DFT results

crystal  case  theory  remark  length of the shortest adsorbate-to-surface N-Sn bond [Å]  d_min(H···O) for N-H···O hydrogen bonds donated by the adsorbate [Å]  largest Δd(Si-N) on adsorption [Å]  largest Δd(N-H) on adsorption [Å]  largest Δd(Si-C) on adsorption [Å]
SiMe3(NHSiMe3) adsorbed on bare rutile SnO2(110)  molecular adsorbate, areal density 0.78 nm⁻²  r2SCAN+rVV10  at best metastable, as a reacted form is lower in r2SCAN+rVV10  2.38  1.95  0.103  0.036  -0.016